Calculated properties

According to r²SCAN on r²SCAN+rVV10 geometries, a C atom (bonded to N and 5 Ta of the surface) of reacted CF (split into C (on N and Ta) and F (on Ta)) on bare cubic TaN(100), distorted (coverage 0.65 per nm²) (remark: the thin slab distorts; the surface is metastable, as it has a lower form; other products may be lower) has a Bader charge of C (ground state) of -0.60 e, a Bader charge of C (with the core hole, counting its charge) of -1.08 e and an adsorbate's gain of Bader electrons with the core hole (which overstates the charge transfer) of 1.48.
At the r²SCAN on r²SCAN+rVV10 geometries level, a C atom (in C5H7CuO2; bonded to O and 2 C; one of 2 alike) of the adsorbed product of the step O-H* + Cu(acac)2 → O-Cu(acac)* + Hacac on (101)-oriented α-cristobalite SiO$_{2}$ with a single-silanol surface concentration of 4.9 × 10¹⁴ cm⁻² (coverage 0.61 per nm²) (remark: the product may have lower forms) shows a Bader charge of C (ground state) of 0.69 e, a Bader charge of C (with the core hole, counting its charge) of -0.39 e and an adsorbate's gain of Bader electrons with the core hole (which overstates the charge transfer) of 0.20.
At the r²SCAN on r²SCAN+rVV10 geometries level, a C atom (bonded to 3 H and C; C-C 1.52 Å) of intact adsorbed SiH3(NiPr2) on pristine GaN (10$\bar{1}$0) facet (coverage 1.01 per nm²) (remark: at best metastable, as a reacted form is lower) shows a Bader charge of C (ground state) of -0.04 e, a Bader charge of C (with the core hole, counting its charge) of -1.12 e and an adsorbate's gain of Bader electrons with the core hole (which overstates the charge transfer) of 0.13.
At the r²SCAN on r²SCAN+rVV10 geometries level, a C atom (in a molecule with no bond to the surface; bonded to 2 H and 2 C) of intact adsorbed Si(nPr)(OMe)3 on NH$_{2}$- and NH-covered beta-phase Si$_{3}$N$_{4}$(0001) (6.0 and 6.0 per nm², respectively) (coverage 0.67 per nm²) shows a Bader charge of C (ground state) of 0.06 e, a Bader charge of C (with the core hole, counting its charge) of -1.07 e and an adsorbate's gain of Bader electrons with the core hole (which overstates the charge transfer) of 0.05.
At the r²SCAN on r²SCAN+rVV10 geometries level, a C atom (in C2H5Zn; bonded to 3 H and C) of the adsorbed product of the step ZnEt2 → ZnEt* + Et* on clean (111) surface of nickel (coverage 1.20 per nm²) (remark: the product may have lower forms) shows a Bader charge of C (ground state) of 0.01 e.
At the r²SCAN on r²SCAN+rVV10 geometries level, a C atom (in C2H5; bonded to 3 H and C; one of 2 alike) of reacted AlEt3 (split into C2H5Al (on Pd) and 2 × C2H5 (on Pd)) on clean (111) surface of palladium (coverage 0.95 per nm²) (remark: other products may be lower) shows a Bader charge of C (ground state) of -0.02 e, a Bader charge of C (with the core hole, counting its charge) of -1.13 e and an adsorbate's gain of Bader electrons with the core hole (which overstates the charge transfer) of 0.58.
According to r²SCAN on r²SCAN+rVV10 geometries, a C atom (bonded to 2 H and 2 C; C-C 1.52 to 1.53 Å) of intact adsorbed BuPO3H2 on a-Al$_{2}$O$_{3}$ (7.2 OH/nm²) (coverage 0.45 per nm²) (remark: one small patch, and a learned potential made the glass; the surface is metastable, as it has a lower form) has a Bader charge of C (ground state) of 0.03 e, a Bader charge of C (with the core hole, counting its charge) of -1.08 e and an adsorbate's gain of Bader electrons with the core hole (which overstates the charge transfer) of 0.08.
According to r²SCAN on r²SCAN+rVV10 geometries, a C atom (bonded to 2 O and C, and to O of the surface) of intact adsorbed acetic acid on β-Ga$_{2}$O$_{3}$ (010) surface without adsorbates (coverage 0.73 per nm²) (remark: the surface is metastable, as it has a lower form; at best metastable, as a reacted form is lower; a bond of the surface opens) has a Bader charge of C (ground state) of 1.55 e, a Bader charge of C (with the core hole, counting its charge) of 0.41 e and an adsorbate's gain of Bader electrons with the core hole (which overstates the charge transfer) of 0.66.